Computed values

Crystal & Space group & System & Method & Remark & Result \\
\hline
Zn$_{3}$Cd$_{2}$S$_{2}$Se$_{3}$ & Imm2 & - & r²SCAN+D4 & - & computed widest gap near the Fermi level 1.518 eV; computed gap between filled and empty levels 1.518 eV \\
ScYSe$_{2}$ & R3m & - & HSE06 & doubtful: it includes the strain energy of another functional's geometry & formation energy -1.88 eV/atom \\
BiIn$_{2}$Pt$_{9}$ & P4/mmm & As atom occupying a Bi lattice site (As$_\text{Bi}$), 1 of 4 replaced & r²SCAN+SOC & - & density of states within about 0.4 eV of the Fermi level 0.461 states/eV per atom \\
PtFe$_{4}$Mo & F-43m & neutral Mo vacancy (V$_\text{Mo}$), relative to the pure elements, supercell of 24 atoms & PBEsol & doubtful & formation energy 3.78 eV \\
GaIn$_{3}$Se$_{3}$S & - & neutral Se-on-S antisite (Se$_\text{S}$) in a sheet, 32-atom simulation cell & HSE06 & - & height between the outermost atoms 5.352 Å; mean outward shift of the defect site's first shell of neighbours 0.030 Å; largest shift of a host atom 0.048 Å \\
MoRuGe2 & P21 & - & optB88-vdW & - & formation energy -0.10 eV/atom \\
CuRu$_{4}$Ta$_{3}$ & Pmmm & neutral interstitial B atom (B$_\text{i}$), relative to the pure elements, supercell of 32 atoms & PET-OMAD-S (machine-learned potential) & - & formation energy 0.41 eV \\
InPd & - & (001) slab, with a thickness of about 10 Å & HSE12s & - & work function 4.32 eV \\
ZnPt$_{3}$Ti$_{2}$ & C2/m & - & WC & - & density of states within about 0.4 eV of the Fermi level 0.679 states/eV per atom; spin polarisation near the Fermi level 0.58 %; largest spin moment on one atom 0.467 μB \\
WTa$_{2}$Zr$_{2}$C$_{5}$ & C2/m & neutral interstitial H atom (H$_\text{i}$), 30-atom simulation cell & HSE12s & - & density of states within about 0.4 eV of the Fermi level 0.214 states/eV per atom \\
Cs2SrMnBr6 & P-3m1 & - & r2SCAN & - & volume 38.6 Å³/atom \\
AlAgSe$_{2}$O$_{8}$ & C2/m & Ta atom occupying a Se lattice site (Ta$_\text{Se}$), 1 of 8 replaced & r2SCAN & - & lattice constant a 8.167 Å; lattice constant b 5.391 Å; lattice constant c 7.118 Å; mean distance from the doped site to its 4 nearest neighbours 1.842 Å; change in volume per atom 0.671 % \\
Fe2Pd5Pt & I4/mmm & - & PBEsol+DMFT & - & largest lasting moment of a d shell in the paramagnet 2.940 μB; largest instantaneous moment of a d shell 3.060 μB \\
Nb$_{6}$Ta$_{2}$Ti & C2/m & (001) facet, slab thickness = 10.0 Å & PBEsol & - & surface energy 2.78 J/m2 \\
AlRuZr & Cmcm & - & r2SCAN & - & volume 17.1 Å³/atom \\
Cu$_{4}$Pd$_{4}$Mn & - & (110) slab, approximately 11 Å thick, indexed in the ordered unit cell, with Ag on the outermost Cu sites & r2SCAN & - & magnetic moment 0.51 μB/atom \\